wurtzite GaN (space group P63mc), F on N's site next to Li on Ga's site, charge +1, spin 1/2, about Cs symmetry, nucleus: Ga with 4 N at 1.92 to 1.96 Å, 1.95 Å from the atom with the most spin, mean of 2 alike | HSE06 (remark: the isotropic part lacks core polarization) | isotropic hf interaction constant a of ⁶⁹Ga: -92.9 MHz | dipolar hyperfine coupling T(⁶⁹Ga) (A∥ = A_iso + 2T): 0.63 MHz